[scalar-relativistic Hartree-Fock] Tl–Pb pair (neutral atoms, isolated), lowest state found, head-on (180° c.m. scattering), c.m. energies (remark: not checked against measurements): minimum internuclear distance at a collision energy of 300 eV = 1.086 angstrom, minimum internuclear distance at a collision energy of 1000 eV = 0.821 angstrom, minimum internuclear distance at a collision energy of 3000 eV = 0.612 angstrom
[GGA-PBEsol] the Ir adatom on fcc Ir(110), ideal cut (remark: not checked against measurements): formation energy referenced to the bulk = 0.71 eV
[optB88-vdW//r²SCAN+rVV10] bare (001) face of TiSi2 in the C54 structure (Strukturbericht notation), tricarbonyl(1,3-cyclohexadiene)ruthenium adsorbed, lateral cell area: 1.57 nm² (remark: not checked against measurements; includes a rearrangement of the surface; the adsorbed molecule has a nearly broken bond; the slab has a lower form): non-dissociative adsorption energy (negative if bound) = -2.93 eV
[HSE06 on r²SCAN+rVV10 geometries] Sc/Nb co-substituted Pca2₁ HfO2 (Sc on 12.5% of cation sites, Nb on 12.5% of cation sites), cell relaxed to zero stress, single Hf24Sc4Nb4O64 SQS, all units switched together through Pbcm, oxygen penetrating the cation planes (remark: not checked against measurements): polarization reversal barrier = 174.1 meV per formula unit